[r²SCAN+rVV10] OSG (SiCOH) with a Si-CH2-Si to Si-O-Si ratio of 1:3 (Si32C16O48H32 cell), reaction Si-C + HF → Si-F + H-C of one molecule with one Si-C bond, reactant complex at a single typical site: bond length 1.86 Å, Si under attack with 2 O and 2 C neighbors, departing C with 2 H and 2 Si neighbors at 108°, 110° and 118° to the bond (remark: the glass is a bond-switching model): internuclear distance r between the attacked silicon and the leaving carbon = 1.86 angstrom, d(Si–F) between the attacked atom and the F from the molecule = 5.73 angstrom, distance between the F of the molecule and the transferred H = 0.95 angstrom, distance between the leaving-group carbon and the transferring hydrogen = 5.33 angstrom
[PBE0-D3(BJ)//ωB97X-D3(BJ)] cleavage of the CCl2I–Br bond in gas-phase CCl2BrI (remark: not checked against measurements): BDE at 0 K = 2.12 eV
[ωB97M-V//ωB97X-D3(BJ)] gaseous TaOCl, name: chlorooxotantalum (remark: not checked against measurements): vertical detachment energy of the anion = 2.03 eV
[transition-state theory on HSE06-D3(BJ)//r²SCAN+rVV10] amorphous WO3 with 4.1 OH/nm² (model of the native oxide on W), reaction O-H* + MoO2Cl2 → O-MoO2Cl* + HCl at a full inhibitor layer of ethanol (bound by EtOH + OH* → C2H5O* + H2O; 3.4 per nm²), less one molecule per cell,, surface cell area 1.46 nm², p = 10 Pa (remark: not checked against measurements; one patch of a glass that a learned potential made; with estimated vibrations): 400 °C desorption rate constant of the gaseous product, as log10(k/s⁻¹) = 12.9